Calculated properties

Compound, Symmetry, Theory, Remark, Mixing energy relative to Ta₅W and Nb₅W in the C2/m structure [meV per atom]
Ta₂Nb₃W, "Cm, No. 8", WC, doubtful: it includes the strain energy of another functional's geometry, 5.494